First-principles data

Q: What does PET-OMat-S (machine-learned potential) give for rhombohedral Ga2Ag2Mg2Ba [R-3m]?
A: The Hill-averaged shear modulus G_H is 18.91 GPa, the Young's modulus E in the Hill approximation is 49.49 GPa, the elastic stiffness c11 is 89.21 GPa, the elastic stiffness c12 is 43.71 GPa, the elastic stiffness c13 is 19.67 GPa and the elastic stiffness c33 is 59.36 GPa.

Task: estimate the PET-MAD-S 1.6+D3(BJ) (machine-learned potential) result for CsClF [I4/mmm].
Answer: Hill-averaged shear modulus G_H 9.55 GPa, Young's modulus E in the Hill approximation 25.09 GPa, elastic stiffness c11 30.06 GPa, elastic stiffness c12 19.47 GPa, elastic stiffness c13 12.10 GPa and elastic stiffness c33 57.79 GPa

Q: What does PET-OMAD-S+D3(BJ) (machine-learned potential) give for In6PAs5 [R3]?
A: The Hill-averaged shear modulus G_H is 24.94 GPa, the Young's modulus E in the Hill approximation is 65.80 GPa, the elastic stiffness c11 is 95.27 GPa, the elastic stiffness c12 is 48.11 GPa, the elastic stiffness c13 is 36.85 GPa and the elastic stiffness c33 is 111.7 GPa.

Q: What does SevenNet-l3i5 (machine-learned potential) give for orthorhombic CrMoWC3 [Amm2]?
A: The Hill-averaged shear modulus G_H is 117.7 GPa, the Young's modulus E in the Hill approximation is 319.7 GPa, the Poisson's ratio (Voigt–Reuss–Hill average) is 0.358, the v_L (polycrystal) is 7.197 km s⁻¹, the speed of sound (shear waves, polycrystal) is 3.381 km s⁻¹ and the θ_D from the mean sound velocity is 527.8 K.

Q: What does MACE-MPA-0 (machine-learned potential) give for rhombohedral Ga3AlAuCu3Zr4 [R3m]?
A: The Hill-averaged shear modulus G_H is 42.17 GPa, the Young's modulus E in the Hill approximation is 110.8 GPa, the highest Γ-point phonon frequency of the simulation cell is 271.1 cm^-1, the formation energy referenced to the P-43m phases of Zr4Au4AlGa3 and Zr4Cu4AlGa3 is 6.626 meV atom⁻¹, the Poisson's ratio (Voigt–Reuss–Hill average) is 0.313 and the v_L (polycrystal) is 4.633 km s⁻¹.

Task: estimate the GGA-PBEsol result for monoclinic Sn2FeLiO6 [C2/c] (remark: not the ground state).
Answer: Hill-averaged shear modulus G_H 38.37 GPa, Young's modulus E in the Hill approximation 103.3 GPa, maximum atom-resolved spin moment 3.877 Bohr magnetons, Poisson's ratio (Voigt–Reuss–Hill average) 0.346, v_L (polycrystal) 5.482 km s⁻¹ and speed of sound (shear waves, polycrystal) 2.657 km s⁻¹

Task: estimate the MACE-MPA-0 (machine-learned potential) result for MgOsO4 [P2/c].
Answer: Hill-averaged shear modulus G_H 53.25 GPa, Young's modulus E in the Hill approximation 138.2 GPa, highest Γ-point phonon frequency of the simulation cell 753.0 cm^-1, Poisson's ratio (Voigt–Reuss–Hill average) 0.298, v_L (polycrystal) 5.172 km s⁻¹ and speed of sound (shear waves, polycrystal) 2.776 km s⁻¹

Q: What does MACE-MPA-0 (machine-learned potential) give for Mn3Co [I4/mmm]?
A: The Hill-averaged shear modulus G_H is 101.9 GPa, the Young's modulus E in the Hill approximation is 247.1 GPa, the elastic stiffness c11 is 221.8 GPa, the elastic stiffness c12 is 111.9 GPa, the elastic stiffness c13 is 103.0 GPa and the elastic stiffness c33 is 211.8 GPa.

Q: What does PET-OMAD-S (machine-learned potential) give for TiNbAl3Pt3 [Pmm2]?
A: The Hill-averaged shear modulus G_H is 75.55 GPa, the Young's modulus E in the Hill approximation is 196.7 GPa, the highest Γ-point phonon frequency of the simulation cell is 345.6 cm^-1, the formation energy referenced to the Pmmn phases of Nb2Al3Pt3 and Ti2Al3Pt3 is 3.491 meV atom⁻¹, the Poisson's ratio (Voigt–Reuss–Hill average) is 0.302 and the v_L (polycrystal) is 4.928 km s⁻¹.

Q: What does PET-OMat-S (machine-learned potential) give for orthorhombic Ni2Gd2Mg3 [Cmmm]?
A: The Hill-averaged shear modulus G_H is 22.71 GPa, the Young's modulus E in the Hill approximation is 59.13 GPa, the Poisson's ratio (Voigt–Reuss–Hill average) is 0.302, the v_L (polycrystal) is 3.841 km s⁻¹, the speed of sound (shear waves, polycrystal) is 2.046 km s⁻¹ and the θ_D from the mean sound velocity is 242.6 K.

Task: estimate the PET-OMAD-S+D3(BJ) (machine-learned potential) result for rhombohedral VSe2H [R3m].
Answer: Hill-averaged shear modulus G_H 47.65 GPa, Young's modulus E in the Hill approximation 118.6 GPa, elastic stiffness c11 202.2 GPa, elastic stiffness c12 58.79 GPa, elastic stiffness c13 38.66 GPa and elastic stiffness c33 85.89 GPa

Task: estimate the rigid-ion Morse (force field) result for normal spinel Al2NiO4.
Answer: Hill-averaged shear modulus G_H 82.76 GPa, Young's modulus E in the Hill approximation 221.0 GPa, elastic stiffness c11 283.6 GPa, elastic stiffness c12 193.1 GPa, elastic stiffness c44 123.8 GPa and Poisson's ratio (Voigt–Reuss–Hill average) 0.335

Q: What does PET-OMat-S (machine-learned potential) give for HfSb [P213]?
A: The Hill-averaged shear modulus G_H is 43.99 GPa, the Young's modulus E in the Hill approximation is 116.1 GPa, the elastic stiffness c11 is 195.9 GPa, the elastic stiffness c12 is 62.93 GPa, the elastic stiffness c44 is 33.17 GPa and the Poisson's ratio (Voigt–Reuss–Hill average) is 0.320.

Q: What does r²SCAN give for monoclinic In2TlRbI2Cl2 [P2/m]?
A: The Hill-averaged shear modulus G_H is 5.57 GPa, the Young's modulus E in the Hill approximation is 15.00 GPa, the highest Γ-point phonon frequency of the simulation cell is 104.2 cm^-1, the Poisson's ratio (Voigt–Reuss–Hill average) is 0.346, the v_L (polycrystal) is 2.337 km s⁻¹ and the speed of sound (shear waves, polycrystal) is 1.133 km s⁻¹.

Q: What does PET-MAD-S 1.6 (machine-learned potential) give for orthorhombic ordered Rb0.5K0.5Au [Amm2]?
A: The Hill-averaged shear modulus G_H is 7.53 GPa, the Young's modulus E in the Hill approximation is 19.69 GPa, the Poisson's ratio (Voigt–Reuss–Hill average) is 0.307, the v_L (polycrystal) is 2.072 km s⁻¹, the speed of sound (shear waves, polycrystal) is 1.092 km s⁻¹ and the θ_D from the mean sound velocity is 112.1 K.

Q: What does PET-OMat-S (machine-learned potential) give for CrV2MoN4 [P3m1]?
A: The Hill-averaged shear modulus G_H is 238.0 GPa, the Young's modulus E in the Hill approximation is 582.1 GPa, the elastic stiffness c11 is 608.5 GPa, the elastic stiffness c12 is 180.1 GPa, the elastic stiffness c13 is 187.4 GPa and the elastic stiffness c33 is 862.2 GPa.